At the RPBE on rescaled rev-vdW-DF2 geometries level, outward diffusion of F at the Ru(0001) surface (the most weakly bound atom of an adsorbed layer of 5.2 F atoms/nm² (3 per cell), with the others left on the surface, from its most stable site 2.15 to 4.3 Å deep to that on the surface) (remark: not checked against measurements; metastable, as a structure with a displaced host atom lies lower; the saddle leads to a state with a displaced host atom; the saddle leads to a state with another adatom moved; not the effective barrier, as the route passes a lower minimum that would trap the atom) shows a saddle-point energy relative to the initial site, ZPE not included of 1.27 eV.

According to r²SCAN+rVV10 on rescaled rev-vdW-DF2 geometries, outward migration of fluorine at the Si-terminated (112) face of tetragonal MoSi₂ (F coverage 4.8 nm⁻² (4 per cell), least strongly bound atom, lowest-energy site at depth 2.15–4.3 Å → lowest-energy subsurface site at depth ≤ 2.15 Å, others stay on the surface) (remark: not checked against measurements; metastable, as a structure with a displaced host atom lies lower; not the effective barrier, as the route passes a lower minimum that would trap the atom) has a saddle-point energy relative to the initial site, ZPE not included of 1.23 eV.